First-principles data

With r²SCAN+rVV10, we obtain for a lone Ti ad-atom on Al(110) (remark: this method missed its lab check on barriers; the adatom is metastable, as it's lower once it enters or rearranges the surface) an E_a for hopping along the second-fastest diffusion direction of 1.773 eV and an exchange-mechanism migration barrier of the adatom at the surface of 0.184 eV. Calculations on a single Ag atom adsorbed on the H-passivated Ge(100)-2×1 surface with one H per dimer atom with HSE06//r²SCAN+rVV10 (remark: the same calculation in r2SCAN+rVV10 missed its lab check on barriers; it lies within the top layers, so is no ordinary adatom; it has partly or wholly broken a bond of the surface) yield an E_a for hopping along the second-fastest diffusion direction of 0.569 eV. Calculations on a single Sb adatom on bare Si(100), with buckled dimers (p(2×2)) with r²SCAN+rVV10 (remark: this method missed its lab check on barriers; the adatom is metastable, as it's lower once it enters or rearranges the surface; a lower route may have been missed; probably depends on the cell's size) yield an E_a for hopping along the second-fastest diffusion direction of 1.026 eV. Calculations on a single fluorine adatom on a bare GaAs(110) surface with HSE06//r²SCAN+rVV10 (remark: the same calculation in r2SCAN+rVV10 missed its lab check on barriers) yield an E_a for hopping along the second-fastest diffusion direction of 1.574 eV. Calculations on a single chlorine adatom on a bare GaN(10-10) surface with HSE06//r²SCAN+rVV10 (remark: the same calculation in r2SCAN+rVV10 missed its lab check on barriers) yield an E_a for hopping along the second-fastest diffusion direction of 1.606 eV.